DFT results

We ran DFT (PBEsol) on a neutral Si-on-Ni antisite (site 3 of 3) in VCo4Ni3Si4 [Pm] (24-atom cell) and found that its density of states within about 0.4 eV of the Fermi level is 0.753 states/eV per atom.

We ran hybrid DFT (HSE06) on the (001) surface of Cs2CdF4 [I4/mmm] (7.4 Å film) and found that its electron affinity is 1.1 eV.

When AlBPN [#24] is calculated with PET-OMat-S (machine-learned potential), the energy of mixing from AlBN2 and AlBP2 in the P-4m2 structure is 193.5 meV/atom.

When Co3NiSiGe [#6] is calculated with DFT (r2SCAN), the density of states within about 0.4 eV of the Fermi level is 0.560 states/eV per atom, the spin polarisation near the Fermi level is -29.95 %, the largest spin moment on one atom is 1.197 μB and the energy of mixing from Co3NiGe2 and Co3NiSi2 in the Pm structure is 7.950 meV/atom.

We ran DFT (PBEsol) on K2WCl6 [#225] and found that its calculated band gap is 0.0 eV.

We ran PBE+D3 on a (10-10) slab of InGaBiI [#186] (13.2 Å film) (remark: doubtful: it includes the strain energy of another functional's geometry) and found that its surface energy is 0.3 J/m2.

We ran PET-MAD-S 1.6 (machine-learned potential) on a (010) slab of Cu2GeSe3 [#9] (17.9 Å film) and found that its surface energy is 0.4 J/m2.

We ran revTPSS on the (110) surface of Cs2TiCl4Br2 [Imm2] (18.0 Å film) and found that its ionization energy is 6.2 eV.

We ran DFT (PBE) on a (100) slab of ordered Ge0.5Si0.5O2 [#113] (8.7 Å film) and found that its calculated band gap is 2.8 eV.

We ran DFT (PBE) on a (001) slab of D1a MoNi4 (7.0 Å film) and found that its density of states within about 0.2 eV of the Fermi level is 1.019 states/eV per atom.

We ran DFT (PBEsol) on In_Hf in ordered Zr0.5Hf0.5O2 [#115] (1 in 4) (remark: doubtful) and found that its substitution energy is 8.2 eV.

As measured, TiO2 (rutile, P42/mnm) has a mean surface energy of 2.2 J/m² (anhydrous surface). We ran LDA+U on a (100) slab of TiO2(B) (17.6 Å film) (remark: doubtful: it includes the strain energy of another functional's geometry) and found that its surface energy is 1.1 J/m2.

When a (10-10) slab of NiPt [#166] (6.2 Å film) is calculated with PET-OMat-S (machine-learned potential), the surface energy is 2.1 J/m2.

We ran DFT (PBE) on ScAlPb4Nb2O12 [#38] and found that its mean distance from Al to its 5 nearest neighbours is 1.964 Å.

When the (110) surface of TiAl [Pmmm] (4.7 Å film) is calculated with DFT (PBEsol), the surface energy is 1.6 J/m2.

When neutral H_i in wurtzite BP [#186] (72-atom cell) is calculated with r²SCAN0 (remark: doubtful), the net spin moment of the cell is 1 μB.

We ran DFT (r2SCAN) on the (0001) surface of hexagonal Na3Bi [P63/mmc] (5.6 Å film) and found that its surface energy is 0.4 J/m2.

We ran HSEsol on a sheet of Hf6Te5SeS6 and found that its calculated band gap is 0.9 eV.

When Heusler Ni2MnSb [Fm-3m] is calculated with r²SCAN+rVV10, the density of states within about 0.4 eV of the Fermi level is 0.494 states/eV per atom, the spin polarisation near the Fermi level is -14.64 % and the largest spin moment on one atom is 3.925 μB.

We ran DFT (PBE) on a (10-10) slab of NiAs-type AuSn (3.8 Å film) and found that its work function is 4.2 eV.

We ran MACE-MPA-0 (machine-learned potential) on a two-dimensional (2D) nanosheet of ordered Al0.25Ga0.75Te0.25Se0.25S0.5 and found that its mean in-plane Young's modulus of the sheet is 53.73 N/m and its energy of mixing from Ga4TeSeS2 and Al4TeSeS2 as such sheets is -40.37 meV/atom.

When Si3N4 (phase not stated) is measured, the mean surface energy is 1.8 J/m² (clean powder surface). When a (0001) slab of beta-Si3N4 [#176] (4.4 Å film) is calculated with DFT (r2SCAN) (remark: doubtful: it includes the strain energy of another functional's geometry), the surface energy is 3.2 J/m2.

We ran revPBE on ordered Co2Hf0.5Zr0.5Si2 [#65] and found that its energy of formation is -0.7 eV/atom.

When TiRu2 [#141] is calculated with DFT (PBEsol), the energy of formation is -0.3 eV/atom.

We ran DFT (PBE) on a (001) slab of Hf2ZrC3 [#71] (19.6 Å film) and found that its work function is 3.6 eV.

We ran PBE+D3 on a two-dimensional (2D) nanosheet of PbSnI6 [#146] (2 layers) and found that its ionization energy is 6.1 eV.

When Ag substituting for Cu in θ-Al2Cu [I4/mcm] (1 in 8) is calculated with DFT (r2SCAN), the density of states within about 0.4 eV of the Fermi level is 0.328 states/eV per atom.

When a (100) slab of SrNi2Ge2 [#139] (6.3 Å film) is calculated with DFT (PBE), the surface energy is 1.0 J/m2.

Experiment gives GaN (F-43m) a static permittivity of 9.4 (zincblende, 300 K). We ran DFT (r2SCAN) on zinc-blende GaN [F-43m] and found that its static permittivity is 10.

We ran DFT (PBE) on a (110) slab of rock-salt KCl (6.8 Å film) and found that its mean distance to the nearest neighbour is 3.126 Å, its distance between the film's outermost nuclei is 4.412 Å and its shortest distance between two atoms is 3.103 Å.

We ran DFT (LDA) on the (001) surface of tetragonal scheelite BiVO4 [I41/a] (5.8 Å film) (remark: doubtful: it includes the strain energy of another functional's geometry) and found that its surface energy is 0.5 J/m2.

When a (100) slab of rutile GeO2 [#136] (11.2 Å film) is calculated with DFT (LDA), the surface energy is 1.4 J/m2.